Computed values

Crystal  Space group  Case  Method  Result
TaNbCo6  P-6m2  neutral Co vacancy (site 2 of 2), 24-atom cell  r²SCAN  mean outward displacement of first-shell atoms from the defect site -0.012 Å; maximum host-atom displacement 0.087 Å
(010)-oriented Ta2MoCN2 surface  Amm2, no. 38  9.1 Å slab  PBEsol  computed electronic band gap 0.00 eV
CdBe$_{3}$S$_{3}$Se  P3m1  -  r²SCAN  a-axis length 3.642 Å; c lattice constant 12.26 Å
Pb3SiC2  -  B substituting for C (4-fold site) in a sheet, 1 in 8  PBEsol  D(E) averaged from about 0.4 eV below to about 0.4 eV above E$_{F}$ 0.300 states/eV per atom
ScAgGe  P-62m  (10-10) surface, 15.7 Å film  PBEsol  E$_{vac}$ − E$_{F}$ 4.32 eV
ordered Hf$_{0.25}$Zr$_{0.5}$Ti$_{0.25}$Se$_{2}$  P2/m  two-dimensional crystal, 2-layer slab  LDA  conduction band minimum below the vacuum level 5.66 eV
In2PSb  R-3m  (11-20) surface, 6.0 Å film  PBE  nearest-neighbor distance averaged over all atoms 2.750 Å; separation of the film's two opposite outermost atomic planes 4.143 Å; minimum interatomic distance 2.626 Å
cubic BaSnO$_{3}$  -  antimony dopant on a tin site, site fraction 1/8  PBE  a-axis length 4.195 Å; doped-site bond distance d$_{avg}$, averaged over the 6 nearest neighbours 2.045 Å; ΔV/V (per-atom volumes) 1.143 %